formula  space group  system  method  result
Ba3InRhO6 (barium indium rhodium oxide)  #167  electrons as charge carriers  HSE06 + SOC  Seebeck coefficient α for a doping density of 1e+18/cm³ at room temperature -390 μV/K; Seebeck coefficient α for a doping density of 1e+19/cm³ at room temperature -201 μV/K; Seebeck coefficient α for a doping density of 1e+20/cm³ at room temperature -67 μV/K
AgNO3  Pbca  holes  r2SCAN + SOC  Seebeck coefficient α for a doping density of 1e+18/cm³ at room temperature 617 μV/K; Seebeck coefficient α for a doping density of 1e+19/cm³ at room temperature 419 μV/K; Seebeck coefficient α for a doping density of 1e+20/cm³ at room temperature 227 μV/K; Seebeck coefficient α for a doping density of 1e+21/cm³ at room temperature 65 μV/K